| Crystal | Symmetry | Theory | Result |
|---|---|---|---|
| C8H12BGaIN4S2 | C2/m | r2SCAN+rVV10 | minimum C–H interatomic distance 1.08 Å; minimum B–H interatomic distance 1.20 Å; minimum C–N interatomic distance 1.35 Å; minimum C–S interatomic distance 1.73 Å; minimum Ga–S interatomic distance 2.32 Å; minimum Ga–I interatomic distance 2.61 Å |
| Ni5CuGa2 | Pbam | DFT (r2SCAN) | minimum Ni–Ga interatomic distance 2.47 Å; minimum Ni–Cu interatomic distance 2.49 Å; NN Ni–Ni separation 2.50 Å |
| CaMgAuGa | C2/m | DFT (r2SCAN) | NN Ga–Ga separation 2.68 Å; minimum Au–Ga interatomic distance 2.69 Å; minimum Mg–Au interatomic distance 2.75 Å; minimum Ca–Au interatomic distance 3.01 Å |
| Dy4Ni10Ga21 | C2/m | DFT (r2SCAN) | minimum Ni–Ga interatomic distance 2.34 Å; minimum Dy–Ga interatomic distance 2.86 Å |